Simulation summary

La4Rh4AgAu (space group C2/m); GGA-PBEsol; average nearest-neighbor distance around Au (CN = 2): 2.709 Å; average nearest-neighbor distance around Ag (CN = 2): 2.714 Å
delta-Pd2Al3 (space group P-3m1); PET-OMat-S (machine-learned potential) (remark: without LO-TO splitting); highest optical phonon frequency at Γ: 325 1/cm
Ag3SbS2Te2 (space group C2); GGA-PBEsol; cell volume per atom: 26.9 Å³/atom
W3Ge (space group P4/mmm); HISS; theoretical band gap Eg: 0.00 eV
Ti2Au2C (space group R-3m); MS-PBEl (remark: doubtful: it includes the strain energy of another functional's geometry); heat of formation: -0.60 eV atom⁻¹
Sc2AlP (space group Cmcm); PET-OMat-S (machine-learned potential); cell volume per atom: 20.0 Å³/atom
zinc-blende CaO; HSE06 hybrid DFT; theoretical band gap Eg: 4.74 eV; vs lab value: CaO (Fm-3m): band gap 6.9 eV (direct, optical)
SrCaNI (space group P-3m1); PET-MAD-S 1.6 (machine-learned potential); lowest q = 0 optical phonon frequency ν_opt (minus sign if imaginary): 50.54 1/cm; average lattice thermal conductivity at 300 K: 2.841 W/(m·K); basal-plane (⊥ c) lattice thermal conductivity at T = 300 K: 3.421 W/(m·K); c-axis κ_lat at 300 K: 1.681 W/(m·K); isotropic average of the lattice thermal conductivity tensor at 300 K in the absence of isotopic disorder: 2.845 W/(m·K)
ordered MgZn0.25Cd0.75In (space group P-43m); HSE06 hybrid DFT; density of states N(E) averaged over approximately EF ± 0.4 eV: 0.331 states/eV per atom
CaPdAg (space group Imma), on the lattice of CaPdCu; GGA-PBEsol; electron-phonon coupling parameter: 0.112; mean free path of electrons at 300 K: 27.40 nm
CoPt2Cu (space group Pmmm); OFR2; cell volume per atom: 13.2 Å³/atom
CsKCaH4 (space group I4mm); GGA-PBEsol; hole effective mass mh* harmonically averaged over directions: 1.097 m_0; Hill shear modulus: 11.88 GPa; VRH Young's modulus: 29.26 GPa; C11: 41.86 GPa; C12: 8.04 GPa
ThSiSe (space group I4/mmm), +1.5% shear strain between [110] and [001]; PET-MAD-S 1.6 (machine-learned potential) (remark: without LO-TO splitting); highest optical phonon frequency at Γ: 286 1/cm
ordered Ta1.75Nb0.25Pt (space group I4mm); PET-OMat-S (machine-learned potential); polycrystalline transverse sound velocity: 1.983 km/s; θD from elastic constants: 256.1 K
La3Zn2Ga (space group P4/mmm); r²SCAN+SOC; density of states N(E) averaged over approximately EF ± 0.4 eV: 0.880 states/eV per atom
ordered W0.5Mo0.5Ge0.5Si1.5 (space group Amm2); DFT-LDA; heat of formation: -0.40 eV atom⁻¹